RaAs2O6 (P-31m)
functional: DFT-HSE06
remark: doubtful
hole eff. mass (directional harmonic avg.): 1.784 m_0